DFT results

[PBEsol ΔSCF on r2SCAN+rVV10 geometries] bare GaN(10-10), surface Ga atom (bonded to 3 N, and to O of the adsorbate; level with the adsorbate-free surface's top heavy atom; Ga-N 1.85 to 1.96 Å, Ga-adsorbate O 1.90 Å) beside reacted acetylacetone (enol) (split into C5H7O2 (on Ga) and H (on N)), coverage 1.01 per nm² (remark: its lab check passed, but had no case like this; its calibration, in a metal, may not carry over; other products may be lower): Ga 2p3/2 core ionization energy (relative to the vacuum level of the surface with no adsorbate, calibrated using one experimental peak) = 1121.63 eV
[LAK on r2SCAN geometries] amorphous In-Ga-Zn oxide (In:Ga:Zn = 2:1:3), O atom (bonded to 3 In and 1 Ga; to 2 In and 1 Ga without the defect; 3.35 Å from the defect) at an O vacancy (charge 0; the missing O was bonded to 1 In, 1 Ga and 2 Zn; nearest metals Zn at 1.7 Å, In at 1.7 Å, Ga at 2.0 Å, Zn at 2.4 Å and Zn at 3.5 Å) (remark: such values missed their lab check; a learned potential made the glass; it may ionize in a larger cell; includes a lasting rearrangement of the glass): ¹⁷O QCC (C_Q) = -2.66 MHz
[ωB97M-V//r2SCAN+rVV10] amorphous TiO2 with 4.1 OH per nm², butylphosphonic acid adsorbed, 1.46 nm² cell (remark: not checked against measurements; one patch of a glass that a learned potential made): ΔE_ads for the molecularly adsorbed state (negative = stable) = -2.18 eV
[DFT (r2SCAN)] O at the coincidence interface of Ru(0001) with β-Si3N4(0001), one solute atom per 1.58 nm², matched at 25:3 surface cells, rotated by 30°, Si3N4 strained by 2.6% and 2.6% (remark: not checked against measurements; an idealized interface, with no sites tried inside the Si3N4; includes a transfer of charge that parted faces wouldn't have): free-surface segregation energy from an interstitial site in bulk Ru (negative if bound), solute on the Si3N4 fracture surface = -2.00 eV